Simulation summary

KPt2S3 in No. 166, neutral K-site vacancy (V_K), 24-atom cell, from the pure elements
functional: DFT (PBEsol)
formation energy: 2.91 eV

In2GaAlN4 in I-42m, neutral Ga vacancy, 32-atom cell, from the pure elements
functional: DFT (PBEsol)
remark: doubtful: it includes the strain energy of another functional's geometry
formation energy: 6.76 eV